Calculated properties

[DFT (r2SCAN)] monoclinic IN2PmPu in P2_1/m: volume = 23.6 Å³/atom
[r2SCAN+rVV10] C2H4O6P2Sn2 in P21/c: mean Bader basin volume (Sn) = 24.4 Å³, mean Bader basin volume (H) = 6.0 Å³, mean Bader basin volume (C) = 10.5 Å³, mean Bader basin volume (P) = 3.4 Å³, mean Bader basin volume (O) = 15.7 Å³
[r2SCAN+rVV10 shifted to the HSE06 gap] triclinic K2S3V in P-1: refractive index at long wavelengths = 2.15, electronic permittivity = 4.62, refractive index at 589 nm = 2.39, birefringence at long wavelengths = 0.315, birefringence at 589 nm = 0.551, onset of direct absorption at 1 per μm = 2.17 eV
[DFT (r2SCAN)] Ca2YPt2 in P4/mbm: nearest neighbours (Pt–Pt) = 2.75 Å, nearest neighbours (Y–Pt) = 2.91 Å, nearest neighbours (Ca–Pt) = 3.07 Å